Calculations on BaLaAgS3 (Pnma) with r2SCAN+rVV10 yield a mean atomic volume of 25.9 Å³ per atom. Calculations on V5NiRu6 (#71) with r²SCAN yield a mean atoms-in-molecules (AIM) charge on V of 1.15 e, a mean atoms-in-molecules (AIM) charge on Ni of -0.12 e and a mean atoms-in-molecules (AIM) charge on Ru of -0.94 e. With r²SCAN, we obtain for Zr6Ru5Pt (#71) an average Bader volume of Zr of 13.1 Å3, an average Bader volume of Ru of 21.6 Å3 and an average Bader volume of Pt of 23.6 Å3. Calculations on CaPdZn (#62) with r²SCAN yield a reflectance at a wavelength of 450 nm of 54 %, a reflectance at a wavelength of 550 nm of 69 %, a reflectance at a wavelength of 633 nm of 65 % and a reflectance at a wavelength of 650 nm of 64 %. Calculations on RbPa2Br11 (#140) with r2SCAN+rVV10 yield a 4p-projected electron count per Rb site in the occupied bands of 6.0, an occupied Rb 4p band centre relative to the VBM of -9.39 eV, a 6d-projected electron count per Pa site in the occupied bands of 2.6, a 5f-projected electron count per Pa site in the occupied bands of 1.6, an occupied Pa 5f band centre relative to the VBM of -0.96 eV and a 4p-projected electron count per Br site in the occupied bands of 5.2. Calculations on V4Mo3Al (#123) with r²SCAN yield a 400–700 nm absorption cross section per volume of a sphere in water in the small-particle limit of 9.7 μm²/μm³ and a 700–1350 nm absorption cross section per volume of a sphere in water in the small-particle limit of 2.8 μm²/μm³. With r²SCAN, we obtain for Rh5IrIn6 (#10) a N_4d(E_F) of Rh in states/(eV·Rh atom) of 0.44, a N_5d(E_F) of Ir in states/(eV·Ir atom) of 0.38, a N_5s(E_F) of In in states/(eV·In atom) of 0.020 and a N_5p(E_F) of In in states/(eV·In atom) of 0.15. Calculations on Ta2AgAl3 (#194) with r²SCAN yield a mean atomic volume of 15.8 Å³ per atom. Calculations on MgAuZn (#107) with r²SCAN yield a Mg-site V_zz of -0.41 ×10²¹ V/m², a η of the EFG at Mg of 0.00, an absolute value of eQV_zz/h at the magnesium nucleus of 1.96 MHz, a highest ν_NQR(Mg) of 0.588 MHz, a Zn-site V_zz of -2.34 ×10²¹ V/m² and a η of the EFG at Zn of 0.00. Calculations on TlPbSeI (#160) with r2SCAN shifted to the HSE06 gap+SOC yield a refractive index in the long-wavelength limit of 3.16, an ε_∞ of 10.0, a real refractive index (589 nm) of 3.82, a zero-frequency electronic birefringence Δn(0) of 0.150, a Δn at 589 nm of 0.144 and a threshold energy for direct absorption of 1 per micrometer of 1.26 eV. Calculations on Y4Mg3In (#166) with r²SCAN yield a real part of the dielectric function at 633 nm of 1.1 and an imaginary permittivity ε″ at 633 nm of 18. With r2SCAN+U, we obtain for triplite-type Co2(PO4)F (#15) a mean atomic volume of 11.1 Å³ per atom. With r²SCAN, we obtain for Pt5Zn (#65) a nearest-neighbour spacing d(Pt–Pt) of 2.71 Å and a Pt–Zn nearest-neighbor distance of 2.72 Å. With r2SCAN+rVV10, we obtain for PuSe2I2 (#2) a nearest-neighbour spacing d(Se–Se) of 2.31 Å, a Pu–Se nearest-neighbor distance of 2.91 Å and a Pu–I nearest-neighbor distance of 3.10 Å. Calculations on Th2TlH4 (#140) with r²SCAN yield a color coordinate L* of 79, a CIELAB a* of -2, a b* value of 6 and a metric chroma C*_ab of 7. With r2SCAN+rVV10, we obtain for BiCmTe3 (#160) an electron effective mass in the ab plane of 0.79 m₀ and an electron effective mass along [001] of 1.3 m₀. With r²SCAN, we obtain for Ti7NiC5 (#63) a real part of the dielectric function at 633 nm of 4.9 and an imaginary permittivity ε″ at 633 nm of 18. With r2SCAN+rVV10, we obtain for Fr2CrS2 (#72) a net spin moment of 0.00 μB/atom. Calculations on TiPd8Cu2 (#12) with r²SCAN yield a N_3d(E_F) of Ti in states/(eV·Ti atom) of 0.35, a N_4d(E_F) of Pd in states/(eV·Pd atom) of 0.48 and a N_3d(E_F) of Cu in states/(eV·Cu atom) of 0.14. Calculations on Mg4Pd15Sn (P4/mmm) with r²SCAN yield a plasma energy of 3.96 eV, an rms Fermi velocity ⟨v_F²⟩^(1/2) of 3.38 ×10⁵ m/s, a product of electrical resistivity ρ and carrier mean free path λ of 13.2 ×10⁻¹⁶ Ω m², an ω_p,min of 3.44 eV, a maximum plasma energy ħω_p of 4.19 eV and a resistivity–mean free path product along the best axis of 12.0 ×10⁻¹⁶ Ω m². With r²SCAN, we obtain for Pb2IrO6 (#58) a mean atomic volume of 14.2 Å³ per atom. Calculations on TlNpSbO6 (#74) with r2SCAN shifted to the HSE06 gap yield a refractive index in the long-wavelength limit of 2.06, an ε_∞ of 4.25, a real refractive index (589 nm) of 2.14, a zero-frequency electronic birefringence Δn(0) of 0.032, a Δn at 589 nm of 0.048 and an Abbe number (ν_d) of 19. Calculations on Sc5ZrAu6 (Immm) with r²SCAN yield a ρ of 10.7 g/cm^3. Calculations on Y3CoRh (#11) with r²SCAN yield a 4d-projected electron count per Y site in the occupied bands of 2.0, an occupied Y 4d band centre relative to E_F of -1.89 eV, a 3d-projected electron count per Co site in the occupied bands of 7.9, an occupied Co 3d band centre relative to E_F of -2.09 eV, a 4d-projected electron count per Rh site in the occupied bands of 8.4 and an occupied Rh 4d band centre relative to E_F of -2.56 eV.